Computed values

crystal, system, functional, remark, "base-10 logarithm of the equilibrium fractional coverage of the intact adsorbate at 250 °C, without reactions"
amorphous Al2O3 with 7.2×10¹⁴ OH/cm², "HfCl4 adsorbed on a full inhibitor layer of acetylacetone (enol) (bound by Hacac + OH* → C5H7O2* + H2O; 3.6 per nm²), 1.11 nm² surface unit cell, gas-phase pressure of 10 Pa", transition-state theory on ωB97M-V//r2SCAN+rVV10, not checked against measurements; one patch of a glass that a learned potential made; the slab has a lower form; with estimated vibrations, 0.0
"Cu2O(100) model of the Cu native oxide, with 5.6 bridging OH sites per nm²", "Mo(C6H6)2 adsorbed, 1.43 nm² surface unit cell, gas-phase pressure of 10 Pa", transition-state theory on HSE06-D3(BJ)//r2SCAN+rVV10, not checked against measurements; a structure isn't fully relaxed, -3.3
a-Si3N4 surface bearing 4.3 NH2 groups and 4.3 NH groups per nm², "tetrakis(dimethylamido)molybdenum adsorbed on a full inhibitor layer of acetic acid (bound by AcOH + NH2* → C2H3O2* + NH3; 4.3 per nm²), less one molecule per cell,, 1.16 nm² surface unit cell, gas-phase pressure of 10 Pa", transition-state theory on optB88-vdW//r2SCAN+rVV10, not checked against measurements; one patch of a glass that a learned potential made; the slab has a lower form; with estimated vibrations, -5.7
amorphous HfO2 with 6.7×10¹⁴ OH/cm², "HfCl4 adsorbed on a full inhibitor layer of HCOOH (bound by HCOOH + OH* → CHO2* + H2O; 6.7 per nm²), less one molecule per cell,, 1.19 nm² surface unit cell, gas-phase pressure of 10 Pa", transition-state theory on rev-vdW-DF2//r2SCAN+rVV10, not checked against measurements; one patch of a glass that a learned potential made; with estimated vibrations, -3.8
amorphous SiO2 with 4.1×10¹⁴ OH/cm², "tris(dimethylamino)silane adsorbed on a full inhibitor layer of (dimethylamino)trimethylsilane (bound by SiMe3(NMe2) + H* → SiC3H9* + C2H7N; 2.8 per nm²), less one molecule per cell,, 1.45 nm² surface unit cell, gas-phase pressure of 10 Pa", transition-state theory on r2SCAN+rVV10, not checked against measurements; one patch of a glass that a learned potential made; the slab has a lower form; with estimated vibrations, -8.4
clean (110) surface of tungsten, "Hf(NO3)4 adsorbed on a full inhibitor layer of butanethiol (bound by BuSH → C4H9* + S* + ½ H2; 2.7 per nm²), 1.48 nm² surface unit cell, gas-phase pressure of 10 Pa", transition-state theory on rev-vdW-DF2//r2SCAN+rVV10, "not checked against measurements; its electronic state is in doubt; the adsorbed precursor is ionized, so this holds only at about one per cell; with estimated vibrations", -6.1
clean (0001) surface of ruthenium, "tricarbonyl(2,3-dimethylbutadiene)ruthenium adsorbed on a full inhibitor layer of acetylacetone (enol) (bound by Hacac → C5H7O2* + ½ H2; 2.5 per nm²), 1.57 nm² surface unit cell, gas-phase pressure of 10 Pa", transition-state theory on r2SCAN+rVV10, not checked against measurements; it binds more strongly between the inhibitors; rates may be too high at low temperature; with estimated vibrations, -7.8
bare TiN(100) surface, "ethanol adsorbed, 1.16 nm² surface unit cell, gas-phase pressure of 10 Pa", transition-state theory on rev-vdW-DF2//r2SCAN+rVV10, not checked against measurements, -5.7
clean (110) surface of molybdenum, "bis(acetylacetonato)dioxomolybdenum adsorbed, 1.54 nm² surface unit cell, gas-phase pressure of 10 Pa", transition-state theory on r2SCAN+rVV10, the adsorbed molecule has a nearly broken bond, 0.0
amorphous TiO2 with 4.1×10¹⁴ OH/cm², "H2 adsorbed on a full inhibitor layer of aniline (bound by aniline + OH* → C6H6N* + H2O; 2.7 per nm²), 1.46 nm² surface unit cell, gas-phase pressure of 10 Pa", transition-state theory on optB88-vdW//r2SCAN+rVV10, r2SCAN+rVV10 missed its lab check on layers' densities and losses; one patch of a glass that a learned potential made, -7.1
clean (111) surface of copper, "MoOCl4 adsorbed, 0.88 nm² surface unit cell, gas-phase pressure of 10 Pa", transition-state theory on rev-vdW-DF2//r2SCAN+rVV10, this method missed its lab check on desorption, 0.0
"hydroxylated m-ZrO2(-111), bridging OH coverage 4.5 nm⁻²", "tricarbonyl(trimethylenemethane)ruthenium adsorbed on a full inhibitor layer of (dimethylamino)trimethylsilane (bound by SiMe3(NMe2) + H* → SiC3H9* + C2H7N; 3.0 per nm²), 1.33 nm² surface unit cell, gas-phase pressure of 10 Pa", transition-state theory on optB88-vdW//r2SCAN+rVV10, not checked against measurements; with estimated vibrations, -8.8
AlN(0001) with three NH2 and one NH3 per four surface Al atoms, "tricarbonyl(2,3-dimethylbutadiene)ruthenium adsorbed, 1.00 nm² surface unit cell, gas-phase pressure of 10 Pa", transition-state theory on optB88-vdW//r2SCAN+rVV10, not checked against measurements; the polar slab has an unscreened field, -7.1
amorphous InGaZnO4 with 6.9×10¹⁴ OH/cm², "HfCl4 adsorbed, 1.16 nm² surface unit cell, gas-phase pressure of 10 Pa", transition-state theory on optB88-vdW//r2SCAN+rVV10, not checked against measurements; includes a rearrangement of the surface; one patch of a glass that a learned potential made; the adsorbed molecule has a nearly broken bond; the slab has a lower form, 0.0
amorphous Ta2O5 with 4.7×10¹⁴ OH/cm², "tetrakis(dimethylamido)hafnium adsorbed on a full inhibitor layer of acetylacetone (enol) (bound by Hacac + OH* → C5H7O2* + H2O; 3.1 per nm²), 1.27 nm² surface unit cell, gas-phase pressure of 10 Pa", transition-state theory on HSE06-D3(BJ)//r2SCAN+rVV10, not checked against measurements; one patch of a glass that a learned potential made; the slab has a lower form; with estimated vibrations, -7.5